compound; system; method; remark; result
Ge (111) covered by NiAs; -; r²SCAN with HSE06 band edges; this method failed its lab check; "electron barrier height 0.59 eV; hole barrier height 0.06 eV"
film of tetragonal In (110) on orthorhombic Ge2ON2 (110); -; r²SCAN+rVV10 with HSE06 band edges; this method failed a lab check: a barrier's change between two metals on one substrate; "electron barrier height 1.05 eV; hole barrier height 3.41 eV"
Te_As substitutional defect at the interface between NiAl(001) and GaAs(001); 1.56×10¹⁴/cm²; hybrid DFT (HSE06); "a lone dopant may differ; an idealized interface; the same calculation in r2SCAN failed its lab check on Si and Ge"; "Schottky barrier height for electrons 0.47 eV; Schottky barrier height for holes 0.88 eV"
ZnTe (001) covered by PtGa2; -; r²SCAN with HSE06 band edges; "this method failed a lab check: a barrier's change between two contacts on one III–V crystal; this method failed a lab check: a barrier's change between two nitrides or other such compounds on Si or Ge"; "electron barrier height 1.28 eV; hole barrier height 0.68 eV"